First-principles data

When the (11-20) surface of SrCu2Se2 in P-3m1 (6.2 Å film) is calculated with WC, the VBM depth below vacuum is 3.7 eV.
When the (110) surface of monoclinic Sr₂P₂O₇ (distrontium diphosphate) in C2/m, no. 12 (11.4 Å thick film) is calculated with HSE12s, the VBM depth below vacuum is 6.8 eV.
We ran N12 on an atomically thin sheet of monoclinic WMo₄S₄Se₆ in Cm, no. 8 (1-layer-thick film) (remark: doubtful) and found that its VBM depth below vacuum is 5.4 eV.
We ran r²SCAN on the (100) surface of tetragonal GdZnAsO in P4/nmm, no. 129 (5.9 Å thick film) and found that its VBM depth below vacuum is 3.6 eV.
We ran r²SCAN+rVV10 on the (101) surface of tetragonal Y₂Ti₂O₅S₂ (yttrium titanium oxysulfide) in I4/mmm, no. 139 (3.7 Å thick film) and found that its VBM depth below vacuum is 6.1 eV.
When the (11-20) surface of trigonal ScPbIO₆ in P312, no. 149 (5.4 Å thick film) is calculated with HSEsol, the VBM depth below vacuum is 7.8 eV.
We ran HSE12s on the (110) surface of tetragonal HfZrO₄ (hafnium zirconate) in I4₁/amd, no. 141 (5.3 Å thick film) and found that its VBM depth below vacuum is 5.3 eV.
We ran MGGAC on the (001) surface of BaTeSe2 in C2/c (10.8 Å film) and found that its VBM depth below vacuum is 5.4 eV.
We ran SCAN on the (101) surface of tetragonal thallium monosulfide in I4/mcm, no. 140 (5.1 Å thick film) and found that its VBM depth below vacuum is 5.2 eV.
When the (100) surface of tetragonal FrCdP in P4/nmm, no. 129 (6.7 Å thick film) is calculated with GGA-PBEsol, the VBM depth below vacuum is 3.2 eV.
We ran HSE on the (100) surface of tetragonal Ga₃NP₂ in I-4m2, no. 119 (7.3 Å thick film) and found that its VBM depth below vacuum is 5.5 eV.
When the (100) surface of orthorhombic Mg₂CdSe₂Te in Cmc2₁, no. 36 (6.5 Å thick film) is calculated with HLE16, the VBM depth below vacuum is 7.0 eV.
We ran HISS on an atomically thin sheet of rhombohedral YBr₃ (yttrium tribromide) in R-3, no. 148 (1-layer-thick film) and found that its VBM depth below vacuum is 8.9 eV.
When the (100) surface of Si7C in I-42m (7.8 Å film) is calculated with HISS, the VBM depth below vacuum is 5.1 eV.
We ran r²SCAN on the (11-20) surface of AcTlSe2 in R-3m (4.5 Å film) and found that its VBM depth below vacuum is 4.8 eV.
When an atomically thin sheet of HfZrTiS₆ is calculated with GGA-PBEsol, the VBM depth below vacuum is 6.1 eV.
We ran r²SCAN+rVV10 on the (11-20) surface of rhombohedral MgPbS₂ in R-3m, no. 166 (9.7 Å thick film) and found that its VBM depth below vacuum is 4.4 eV.
When the (100) surface of tetragonal RbNaO in P4/nmm, no. 129 (6.1 Å thick film) is calculated with HLE17, the VBM depth below vacuum is 2.9 eV.
When an atomically thin sheet of monoclinic RhTeBr in C2/m, no. 12 (2-layer) is calculated with HISS+SOC, the VBM depth below vacuum is 6.2 eV.
When the (11-20) surface of trigonal ScCuSe₂ in P3m1, no. 156 (11.7 Å thick film) is calculated with HSE, the VBM depth below vacuum is 5.5 eV.
We ran r²SCAN+D3(BJ)-ATM on the (100) surface of tetragonal K₃InBr₄ in I4/mmm, no. 139 (16.3 Å thick film) and found that its VBM depth below vacuum is 4.6 eV.
When the (100) surface of orthorhombic SrCaMgAsSb in Cmc2₁, no. 36 (6.7 Å thick film) is calculated with BLYP, the VBM depth below vacuum is 2.9 eV.
When the (111) surface of vacancy-ordered double perovskite potassium hexachlorotitanate(IV) (16.9 Å thick film) is calculated with GGA-PBEsol, the VBM depth below vacuum is 6.7 eV.
When the (100) surface of orthorhombic BeZn₂Te₃ in Imm2, no. 44 (8.4 Å thick film) is calculated with PBEsol+D3, the VBM depth below vacuum is 5.3 eV.